DFT results

* Bi2ZnMnO6 in R3: r2SCAN+U (remark: without LO-TO splitting) top optical phonon 659 cm-1
* Br₆LiRhTl₂ in P3̄m1: r2SCAN+rVV10 (remark: without LO-TO splitting) top optical phonon 313 cm-1
* O₅SrTi₂ in Cmcm: r2SCAN (remark: without LO-TO splitting) top optical phonon 728 cm-1
* O₈P₂SnTi in P2₁/m: r2SCAN (remark: without LO-TO splitting) top optical phonon 1252 cm-1